First-principles data

single gas-phase pair of neutral Cu and Bi atoms, unrestricted formalism, lowest electronic state obtained by scalar-relativistic LDA (remark: unlike r2SCAN's) -> number of unpaired electrons (n$_{α}$ − n$_{β}$) at r = 0.35 Å 4, number of unpaired electrons (n$_{α}$ − n$_{β}$) at r = 1.1 Å 0.00
single gas-phase pair of neutral Mn and Se atoms, unrestricted formalism, lowest electronic state obtained by scalar-relativistic MP2 (remark: less sure, as one determinant describes the pair poorly; unlike r2SCAN's) -> number of unpaired electrons (n$_{α}$ − n$_{β}$) at r = 1.1 Å 1